crystal & case & functional & remark & migration energy barrier for 3D percolation [eV] \\
\hline
tetragonal SrTiO$_{3}$ & interstitial Cl diffusion, charge state +1 & RPA+ on HSE06's orbitals & In earlier runs, with structures that HSE06 relaxed itself, its barrier was 1.65 eV, so r2SCAN's may not suit this or the later methods; this method missed its lab check & 1.62 \\